With r²SCAN, we obtain for Ta2Tm2C3 in C2/m a ratio of the second-largest to the largest principal plasma energy of 0.70, a solar-weighted absorptance of a planar surface of 53 %, a T_vis (daylight, 200 nm thick film) of 0.00 %, a negative of the ratio of the real to the imaginary part of the permittivity at 555 nm of 0.00, a R(555 nm) of 43 % and a reflectance contrast between polarisations at 555 nm of 4 points. With r²SCAN, we obtain for a (100) slab of cobalt(III) oxide in Pbcn (non-spin-polarized) a valence band maximum below the vacuum level of 5.34 eV. With r²SCAN, we obtain for In5TlS6 in P21/m a ΔE_f of -0.71 eV atom⁻¹. Calculations on BeSiP2 in I-42d with r2SCANh, of the electrons alone, at long wavelengths yield a birefringence magnitude of 0.015 and a refractive index of 2.881. Calculations on YLa3O in Pm-3m with r²SCAN yield a phonon-limited resistivity at 300 K along the most conductive direction (r2SCAN, with any spin-orbit correction) of 37.61 micro-ohm cm. With r2SCAN+rVV10, we obtain for the (011) surface of AsTeSe3 in P21/m (remark: perhaps lowered by a distortion) a surface formation energy of 0.13 J m-2. With r²SCAN, we obtain for a (301) slab of CoFe2B2 in P4/mbm a surface formation energy of 2.83 J m-2. With r²SCAN, we obtain for Na2Sr2Si5O13 in P-1 (temperature: 300) a κ_ph ∥ c (300 K, BTE, r2SCAN) of 1.69 W/(m·K). Calculations on molybdenum trifluoride in R-3c with the RPA on the spins' coupling (on r2SCAN+U's orbitals) yield an energy of antiparallel relative to parallel spins in the random phase approximation of -28 meV per magnetic atom and a RPA superexchange coupling across one anion of -4.6 meV. With r²SCAN, we obtain for Hf3BN2 in Cmcm a theoretical density of 13.23 g cm⁻³, a formation energy with respect to competing phases of 48 meV atom⁻¹, a cohesion energy of 7.34 eV atom⁻¹ and a total DOS at the Fermi energy of 0.28 per eV per atom. Calculations on In3AsS6 in P-1 with r²SCAN yield an electronic part of the relative permittivity at the r²SCAN level of 8.15. Calculations on a (221) slab of Cu3Au-type Zn3Ti with r²SCAN yield a surface formation energy of 1.60 J m-2. With r²SCAN, we obtain for TaY3N4 in Cmmm a ΔE_f of -1.74 eV atom⁻¹. Calculations on BeYNdCaO5 in Pna21 (temperature: 300) with Boltzmann equation in the hybrid HSE06 yield a κ_l,avg (HSE06, T = 300 K) of 3.61 W/(m·K), a smallest eigenvalue of κ_lat (HSE06, phonon BTE, T = 300 K) of 3.15 W/(m·K), a max-to-min anisotropy ratio of the phonon thermal conductivity at 300 K from HSE06 BTE calculations of 1.24, an average fractional linewidth Γ/ω at T = 300 K from the HSE06 phonon BTE of 2.13 % and a wave-like tunneling fraction of κ_L at 300 K from the Boltzmann transport equation with HSE06 of 15.68 %. With r²SCAN, we obtain for Rh2MgY6 in Immm a calculated bandgap energy of 0.00 eV. With r2SCAN+rVV10, we obtain for Ni2CoCa4C5 in C2/m a max. atomic moment of 1.44 μB, a saturation magnetic polarisation J_s of 0.00 T and an energy of the lowest non-ferromagnetic order relative to the ferromagnetic state of -155 meV per magnetic atom. With r²SCAN, we obtain for Nb3N2 in R-3c (remark: without scattering by electrons; metallic, and in good metals electrons carry most of the heat; the lattice part leaves out scattering by electrons, so may be too high) an electronic thermal conductivity from the Wiedemann–Franz law at 300 K of 16.00 W/(m·K), a lattice contribution to the thermal conductivity along a at 300 K (Boltzmann transport, r2SCAN functional) of 57.86 W/(m·K), a κ_ph(300 K) parallel to b from the Peierls–Boltzmann equation at the r²SCAN level of 57.86 W/(m·K), a κ_ph ∥ c (300 K, BTE, r2SCAN) of 57.36 W/(m·K), a direction-averaged phonon thermal conductivity of the isotopically pure crystal at 300 K from the Boltzmann transport equation with r2SCAN of 57.74 W/(m·K) and a r2SCAN Boltzmann-transport lattice thermal conductivity κ_l along the best-conducting direction at 300 K of 57.86 W/(m·K). Calculations on ordered Mg0.25Cd0.75S in P-43m with a thermal average over PBEsol's bands (fitted to HSE06's) yield an electron conductivity mass m*_c from the HSE06 band structure of 0.217 m_0. Calculations on Hg2PbO4 in C2/m (temperature: 300) with Boltzmann equation in the hybrid HSE06 yield an orientationally averaged κ_ph at T = 300 K from the BTE with HSE06 force constants of 5.51 W/(m·K), a smallest eigenvalue of κ_lat (HSE06, phonon BTE, T = 300 K) of 3.01 W/(m·K), a max-to-min anisotropy ratio of the phonon thermal conductivity at 300 K from HSE06 BTE calculations of 2.86, an average fractional linewidth Γ/ω at T = 300 K from the HSE06 phonon BTE of 2.40 % and a wave-like tunneling fraction of κ_L at 300 K from the Boltzmann transport equation with HSE06 of 2.59 %. Calculations on CrK2O3 in C2/c with r2SCAN+U yield an incompressibility of 61 GPa. Calculations on Al2ZnW in I4/mmm (wavelength: 633, thickness: 10) with r²SCAN yield a minimum principal-axis plasma energy ħω_p,min of 2.19 eV, a ratio of the second-largest to the largest principal plasma energy of 1, a R(633 nm) of 44 %, a negative of the ratio of the real to the imaginary part of the permittivity at 633 nm of 0.00, a CIE 1976 lightness (L*) of 75 and a colour coordinate a* of -1. With the Bethe-Salpeter equation for an X-ray absorption spectrum (on r2SCAN's bands), we obtain for scheelite-type strontium molybdate in I41/a a BSE absorption cross-section at the first O K-edge peak of 2.49 Mb. With AMSET without the carriers' screening of phonons (r2SCAN's bands fitted to HSE06's, with spin-orbit coupling), we obtain for BiGa2S4 in P4/nnc a POP share of the total electron scattering rate at 900 K (pure crystal) of 95 %, a thermoelectric power factor (PF) anisotropy ratio, best/worst axis, with electron doping optimised for the best axis (AMSET, T = 900 K) of 1.4, a maximum n-type power factor along the best axis at 900 K (AMSET) of 1.1 μW/(cm K²), an electrical conductivity σ calculated with AMSET for 10¹⁹ cm⁻³ electron doping at 900 K of 1 S/cm and a μ_n from AMSET at 900 K and 10¹⁹ electrons/cm³ of 0.0 cm²/Vs. Calculations on TiSc4N5 in I4/mmm with r2SCAN+rVV10 yield a volume per atom of 10.9 Å³/atom.